First-principles data

compound & system & theory & density of states N(E) averaged over approximately EF ± 0.2 eV [states/eV per atom] & spin polarisation of the electronic states near the Fermi level [%] & maximum site-projected spin moment [Bohr magnetons] \\
\hline
Hf3Si & film with its surfaces parallel to the (100) planes, ≈11 Å thick, Hf → Mn substitution at the outermost Hf sites & DFT (PBEsol) & 0.913 & -6.58 & 3.466 \\